Simulation summary

(CH$_{3}$)$_{3}$CNH$_{2}$* dissociation to CH$_{3}$C(CH$_{2}$)(CH$_{3}$)NH$_{2}$* and H* on the Mo(110) surface at a Cp precoverage of 2.3 nm⁻², slab cell with a surface area of 1.75 nm² by rev-vdW-DF2 => C-H bond length in the transition state (breaking bond) 1.52 Å, abs(ν$_{imag}$) at the TS, rigid slab 1090 cm^-1, net Bader charge of the adsorbate at the transition state -0.36 e, zero-point vibrational energy correction to the forward reaction barrier -0.17 eV
GaAs, vacancy-B pair (Va$_\text{Ga}$–B$_\text{Ga}$), charge -1, spin 1, about Cs symmetry, nucleus: As with 3 Ga at 2.44 to 2.46 Å, 3.78 Å from the atom with the most spin, mean of 2 alike by HSE06 (remark: the isotropic part lacks core polarization; in a test radical the isotropic part was over 25% off the all-electron value) => ⁷⁵As hyperfine principal component A$_{1}$ (ordered by increasing magnitude) 165 MHz, ⁷⁵As principal hyperfine coupling constant of intermediate magnitude 169 MHz, largest-magnitude principal value of the ⁷⁵As hyperfine tensor 347 MHz
wet-etch step in which aqueous HF$_{2}$⁻ breaks the Si-O bond of the SiO$_{2}$ cluster model Si(OSiH$_{3}$)F$_{2}$-OSiH$_{3}$, no additional explicit waters, 1 M etchant, associative pathway by ωB97M-V/SMD//B3LYP-D4 (remark: this method missed its lab check; with so few waters the separated reactants lie too high, so the etchant seems too reactive) => free energy of the pre-reaction complex with respect to the isolated reactants at 25 °C 7.1 kJ/mol, ΔG‡(TS1) vs. separated reactants (Si–F formation, 25 °C) 7.9 kJ/mol, ΔG for forming the first intermediate, an adduct, from the separate reactants at 25 °C -13.8 kJ/mol, ΔG(TS2, Si–F formation + H transfer) vs. separated reactants at 25 °C 54.1 kJ/mol, ΔG of the second intermediate vs. separated reactants (adduct, 25 °C) -10.5 kJ/mol, Gibbs free energy change for forming the third intermediate (adduct) from the isolated reactants at 25 °C -15.5 kJ/mol
the reaction Ta(CH3)3Cl2* → Ta(CH3)3Cl* + Cl* on Al-terminated Al3Ta(110) precovered with 7.2 CH3 per nm², 1.4 nm² cell by harmonic transition-state theory on rev-vdW-DF2 (remark: this method missed its lab check on clean surfaces' barriers; the layer has a lower arrangement that the search missed; only an estimate, as no saddle converged; may be too fast, as any rise to the separated fragments isn't counted) => decadic logarithm of the forward rate coefficient in s⁻¹ at 200 °C -5.5, decadic logarithm of the forward rate coefficient in s⁻¹ at 300 °C -2.4, decadic logarithm of the forward rate coefficient in s⁻¹ at 400 °C -0.3, log10 of the reactive sticking coefficient at 300 °C, neglecting site blocking by the layer -17.0
the reaction CH3CH2OH* → CH2CH2OH* + H* on Ru(0001) precovered with 1.9 chd per nm², 1.59 nm² cell, chd: 1,3-cyclohexadiene by RPBE//rev-vdW-DF2 => activation barrier for the back reaction starting from separately adsorbed products 0.85 eV
monoclinic HfO2 (space group P21/c), N on O's site next to S on O's site, charge 0, spin 1/2, on the O site with 4 Hf at a mean 2.20 Å and the O site with 3 Hf at a mean 2.08 Å, about C1 symmetry, nucleus: S with 5 Hf at 2.43 to 3.07 Å, 1 N at 2.49 Å and 3 O at 2.62 to 2.72 Å, part of the defect, 2.49 Å from the atom with the most spin by DD-PBE0 on HSE06 geometries (remark: this charge is never the stable one; the isotropic part lacks core polarization) => A$_{iso}$(³³S) 64.2 MHz, ³³S axial hyperfine coupling constant b (where A∥ = a + 2b) 40.9 MHz
ZnO, P-for-O substitution (P$_\text{O}$), spin magnetic moments of 1 and 0 μB in charge states +4 and +3, respectively by r²SCAN (remark: it has rearranged away from the named sites; one charge is never the lowest (negative U); the same atoms are lower as another defect; an unsure charge correction; one charge would lose its carrier to a band; such energies were too low in their lab check) => E$_{em}$ for electron capture at q = +4 (vertical, if radiative) 0.40 eV, Franck-Condon photoionization energy for hole release from charge +4 0.86 eV
Ti adatom on Zn(0001) by PBEsol (remark: the same calculation in r2SCAN+rVV10 missed its lab check on metal adatoms; functionals disagree on its spin) => ΔE$_{ads}$ from the free atom (negative = exothermic) -3.277 eV
near-interface indium dangling bond (backed by two arsenic atoms and one oxygen atom) in a stack of Al$_{2}$O$_{3}$ on indium-terminated InAs(001), InAs side of interface 2 with Al$_{2}$O$_{3}$ (lower InAs(001) face, cation-terminated), distance 0.5 Å by HSE06 (remark: one site in one model; one charge is only metastable; a nearby site is lower; a lower state of another sort isn't counted; this method failed its lab check on Si and SiC) => thermodynamic charge-state transition energy (+1/0) from the valence band top of InAs 1.07 eV
Au_Ti in a-Ti$_{35}$Al$_{15}$N$_{50}$, arithmetic mean over sites by r²SCAN (remark: not checked against measurements; a learned potential made the glass; some hops differ from the host atom's; only 1 site gave a value; sites were chosen for an easy hop of the host's atom) => attractive interaction energy with a neighbouring Ti vacancy (negative if repulsive) -0.23 eV, vacancy-hop activation energy relative to Ti self-diffusion (migration barrier difference minus binding energy) 0.17 eV
transition state of the gas-phase protolysis Ti(N(CH3)2)4 + H2O2 → Ti(N(CH3)2)3(OOH) + HN(CH3)2, singlet reaction channel by ωB97X-D3(BJ) => forming H–N bond length 1.25 Å, Mayer's bond order for the nascent hydrogen-nitrogen bond 0.48
amorphous InGaZnO_x (In/Ga/Zn molar ratio 1/2/1), O atom (bonded to 1 In, 1 Ga and 1 Zn; 3.60 Å from the defect) at interstitial H (charge -1; as a hydroxyl; nearest metals In at 2.7 Å, In at 2.9 Å, Ga at 3.1 Å, Ga at 3.2 Å and In at 3.2 Å) by r²SCAN (remark: not checked against measurements; a learned potential made the glass; metals trap two of the electrons, and in HSE06 such forms are almost never as stable as charge +1; includes a lasting rearrangement of the glass; without the cell's charged background, about 0.2 eV higher per unit of positive charge; with the core hole its sign may differ) => O 1s binding energy shift in the initial-state approximation, relative to the O mean in the pristine film -0.07 eV, ΔE$_{B}$(O 1s, initial state) with respect to the same site in the defect-free cell -0.07 eV